Computed values

At the r2SCAN meta-GGA level, orthorhombic WP shows a shear modulus G of 129 GPa and a modulus of elasticity of 326 GPa.